{"compound": "W48Si12C40 with an amorphous structure", "system": "amorphized by a melt-quench cycle", "method": "PBEsol", "remark": "some light atoms bonded to each other; a learned potential made the glass", "typical Si–Si nearest-neighbor distance [Å]": 2.61, "typical distance from Si to its nearest C neighbor [Å]": 2.01, "typical distance from Si to its nearest W neighbor [Å]": 2.51, "typical C–C nearest-neighbor distance [Å]": 2.75, "typical distance from C to its nearest W neighbor [Å]": 2.07, "typical W–W nearest-neighbor distance [Å]": 2.76}